HSE06@PBE predicts that W<sub>4</sub>S<sub>3</sub>Se<sub>5</sub> (P3m1, trigonal) (-2% biaxial strain in the (0001) plane) has a calculated band gap of 1.18 eV.